monoclinic ordered Li4Sr0.5Ca0.5B2O6 (space group P2/m), strained +4.5% in shear between [001] and [010] / HSE06@PBE / calculated direct band gap: 6.259 eV
In6AsSb5 (space group P3m1), +1% biaxial strain in the (0001) plane / r2SCAN (remark: doubtful: the gap is so narrow that the bands may be crossed or inverted) / calculated direct band gap: 0.033 eV
matlockite-type SrFCl (space group P4/nmm) / PBE+D4 / calculated direct band gap: 5.949 eV
hexagonal B2NP (space group P-6m2), under an applied pressure of 1 GPa / LDA / calculated direct band gap: 0.334 eV
rhombohedral Sc4Al3N7 (space group R-3m), -4.5% isotropic strain within the (0001) plane / HSE06 / calculated direct band gap: 2.366 eV
tetragonal MgSn3O4 (space group P4mm) / PBE0@PBE / calculated direct band gap: 3.061 eV
tetragonal BaPbTi2O6 (space group P4/mmm) / LAK / calculated direct band gap: 2.515 eV
GaAlSb2 (space group P3m1), -4.5% biaxial strain in the (11-20) plane / PBE0 / calculated direct band gap: 0.930 eV
monoclinic Mg5ZnS6 (space group C2/m), uniaxial [100] strain of -1% / r2SCAN / calculated direct band gap: 2.744 eV
tetragonal Ba2ZrPbO6 (space group P4/mmm) / HSEsol / calculated direct band gap: 2.115 eV
orthorhombic GeSi2O6 (space group C222) / PBE / calculated direct band gap: 4.533 eV
BaSrHf2O6 (space group P4/mmm), at 7.5 GPa / PBE / calculated direct band gap: 4.073 eV